First-principles data

crystal & symmetry & functional & shortfall of the RPA's cohesive energy [eV per atom] \\
\hline
AsSe$_{2}$ & C2, No. 5 & derived from diffusion Monte Carlo on cohesion (with LDA's fixed nodes) and from the RPA on formation and cohesion (on r2SCAN's orbitals) & 0.17 \\
trigonal Se & - & derived from diffusion Monte Carlo on cohesion (with LDA's fixed nodes) and from the RPA on formation and cohesion (on r2SCAN's orbitals) & 0.10 \\
ordered Ba$_{1.5}$Sr$_{0.5}$MgSi$_{2}$O$_{7}$ & Cm, No. 8 & derived from diffusion Monte Carlo on cohesion (with LDA's fixed nodes) and from the RPA on formation and cohesion (on r2SCAN's orbitals) & 0.23 \\
BaSrAl4O8 & P21 & derived from diffusion Monte Carlo on cohesion (with LDA's fixed nodes) and from the RPA on formation and cohesion (on r2SCAN's orbitals) & 0.27 \\